Q: What does rev-vdW-DF2 give for the band of the O-H stretch of weakly hydrogen-bonded OH bonded to Si (one mode per cell) at the reacting site before the step O-H* + O-Ru(C5H5)* → (O)2Ru* + CpH (earlier: RuCp2 binds at O-H and loses Cp as CpH) on a-SiO2 with 4.1 surface OH sites per nm² (1.5 nm² cell) (remark: not checked against measurements; one small patch, and a learned potential made the glass)?
A: The surface-normal component of the infrared intensity per cell is 0.6 km/mol.